W(110) with 5.3×10¹⁴ Cl/cm² on its terrace, etch step *WCl5 + *Cl → WCl6(g) (the W is an adatom, and takes Cl from the terrace), lateral cell area of 1.13 nm² by transition-state theory on RPBE//r²SCAN+rVV10 (remark: not checked against measurements; a higher saddle may lie on the way; the products lie above the transition state) => log₁₀ k at 25 °C (k in s⁻¹, from the initial state) -26.1, log₁₀ k at 250 °C (k in s⁻¹, from the initial state) -9.2, log₁₀ k at 600 °C (k in s⁻¹, from the initial state) -0.2
β-trisilicon tetranitride in P6_3/m, C interstitial defect (C_{i}), charge -1, spin 1/2, about Cs symmetry, nucleus: N with 1 C at 1.47 Å and 1 Si at 1.90 Å, part of the defect and with the most spin by PBEsol on HSE06 geometries => isotropic part of the nitrogen-14 hyperfine tensor 17.9 MHz, ¹⁴N dipolar HFCC A_dip (A∥ = A_iso + 2A_dip) 35.9 MHz, quadrupolar coupling constant C_Q for nitrogen-14 -4.77 MHz, spin density integrated over the atom's Voronoi cell 0.739 electrons
4H-carborundum, H-Al pair (H_{i}–Al_{Si}), most stable geometry for each charge state by HSE06 (remark: not checked against measurements) => minimum principal component of the elastic dipole tensor for q = 0 (positive = expansive) 5.7 eV, intermediate principal elastic dipole component, charge 0 (sign convention: positive = expansive) 9.6 eV, elastic dipole tensor, max. principal value (q = 0, > 0 for expansion) 12.3 eV
adsorbed O2 on Si-terminated NbSi2(10-12) by rev-vdW-DF2 (remark: some starts fell apart, so it may be short-lived) => ΔZPE_ads 0.04 eV, q_Bader(ads) -1.38 e, work function change upon adsorption at one adsorbate per 1.53 nm² 0.25 eV, harmonic ν_max of the adsorbate 623 cm⁻¹
TiSi(210) surface reaction SiHCl2* → SiCl2* + H* (Si-terminated slab, cell edges b < c < a) by optB88-vdW//rev-vdW-DF2 (remark: not checked against measurements) => reaction energy with each species adsorbed separately 0.19 eV
amorphous In-Zn mixed oxide with a molar In-to-Zn ratio of 1:3, O atom (bonded to 3 In and 2 Zn at 2.07 to 2.57 Å), melt-quench model no. 1, without defects by r²SCAN with semicore states (remark: such values missed their lab check; a learned potential made the glass; the sign means little, as η is near 1) => electric quadrupole coupling constant C_Q of the O-17 nucleus 1.82 MHz
gaseous Co(MeCp)(C2H4)2 by ωB97M-V//PBE0-D3(BJ) => ground-state spin multiplicity 1
elementary step CH2CHCH* + O* → CHCHCH* + OH* on Rh(211) by rev-vdW-DF2 (remark: not checked against measurements) => reaction energy with each species adsorbed separately -0.39 eV
Ga-doped zinc-blende Al0.75Sc0.25N (25% of cations replaced), fully relaxed Al24Sc12Ga12N48 supercell, one special quasi-random structure by HSE06 on r²SCAN+rVV10 geometries (remark: not checked against measurements) => VBM relative to wurtzite, aligned at the anions -0.15 eV, conduction band edge position relative to the wurtzite conduction band edge, aligned at the anions -0.58 eV
AlN(10-10) with all Al on-top sites singly occupied by NH2 and all N on-top sites by H, band of the wag of NH2 bonded to Al and Mo (mixed with the twist of NH2 bonded to Al and Mo; one mode per cell) at the reacting site after the step N-H* + MoO2Cl2 → N-MoO2Cl* + HCl, lateral cell size 0.9 nm² by rev-vdW-DF2 (remark: not checked against measurements; the product may have lower forms) => per-cell infrared absorption intensity for light polarized normal to the surface 2.0 km/mol
one H2 molecule on free-standing monolayer h-BN with a six-atom hole (one ring) whose 6 rim atoms each carry one H by r²SCAN+rVV10 => ΔZPE at the permeation transition state relative to the gas phase 0.117 eV
the gas-phase ion-pair formation e⁻ + CH3Cl → CH2Cl⁺ + H⁻ + e⁻ by ωB97M-V//ωB97X-D3(BJ) (remark: not checked against measurements) => thermodynamic energy threshold E_thr at 0 K 12.10 eV